First-principles data

InGa3N2As2 in P3m1; hybrid DFT (HSE06); calculated ε(lowest unoccupied) − ε(highest occupied) 0.000 eV
(110) cubic SnCoRhTi surface in F-43m, 6.5 Å thick layer; DFT (r2SCAN) (remark: not the ground state); average DOS within approximately ±0.2 eV of the Fermi level 0.519 states/eV per atom; electron spin polarization in an energy window around E_F 13.23 %
tetragonal ZnCs2F5 in P4/mmm, neutral H in an interstitial position, simulation box of 32 atoms; HISS (remark: doubtful: the average over energy may be far from the value at the Fermi level itself, and can even change the other way); average DOS within approximately ±0.4 eV of the Fermi level 0.342 states/eV per atom
(010) monoclinic PtCo3Fe surface in P21/m, 3.6 Å thick layer; DFT (PBEsol); net magnetic moment μ 1.7 μ_B/atom
Ti2Mo in I4/mmm, (001) surface, 18.9 Å film; hybrid DFT (HSE06); work function 3.4 eV
Sr2TiSnO6 in Fm-3m; MACE-MPA-0+D3(BJ) (machine-learned potential); shear modulus (VRH average) 98.09 GPa; E_Hill 245.0 GPa; Poisson's ratio ν_H in the Hill approximation 0.249; polycrystalline longitudinal sound velocity 7.169 km s⁻¹; polycrystalline shear wave velocity 4.146 km s⁻¹; Debye temperature Θ_D from the average sound velocity 586.7 K
(110) monoclinic SrSbS2I surface in P21/m, 4.2 Å thick layer; HISS; calculated lowest direct band-gap energy E_dir 3.390 eV
Zr2V2Cu3AgGa8 in Fmm2; DFT (PBEsol); formation energy per atom -0.2 eV/atom
TiCoCuAl in F-43m; HSE03; average DOS within approximately ±0.4 eV of the Fermi level 0.637 states/eV per atom
trigonal Ga2PtMg6 in P31m; HSE12; average DOS within approximately ±0.4 eV of the Fermi level 0.279 states/eV per atom
(100) tetragonal Fr4OCl2 surface in I4/mmm, 11.6 Å thick layer; hybrid DFT (HSE06); EA 1.2 eV
SrH2PbO2Br2 in Cm, (010) surface, 8.1 Å film; sX-LDA; calculated VBM–CBM gap 4.0 eV
tetragonal AlTlLi2Se4 in I-4, neutral Tl vacancy, simulation box of 40 atoms; WC; calculated maximum gap around the Fermi energy 1.026 eV; calculated ε(lowest unoccupied) − ε(highest occupied) 0.361 eV
BaAgBi in P63/mmc, As substituting for Bi, 1 in 8; DFT (PBEsol); calculated ε(lowest unoccupied) − ε(highest occupied) 0.000 eV
tetragonal ordered HgS0.5Te0.5 in I-42d, I on the S site, substituted fraction x = 1/8; r²SCAN+D3(BJ)-ATM; substitutional energy 0.1 eV
(001) orthorhombic AuBa2Se surface in Cmcm, 11.8 Å thick layer; DFT (PBEsol); surface energy γ 0.6 J/m²